Computed values

Compound & Case & Functional & Remark & Electronic energy of the entrance-channel complex relative to the separated-reactant asymptote [kJ/mol] & Transition-state electronic energy for In–N bond cleavage relative to separated reactants [kJ/mol] & Electronic energy of the post-reactive complex measured from the reactants at infinite separation [kJ/mol] \\
\hline
aqueous In(OH)2(H2O)-NH2 + OH⁻ reaction (In–N cleavage, InN cluster model) & 1 M etchant, +3 explicit H2O, hydrolytic cleavage & ωB97M-V/SMD//B3LYP-D4 & this method missed its lab check; includes the metal's uptake of water; the metal may hold too few waters & -104.6 & -67.9 & -77.3 \\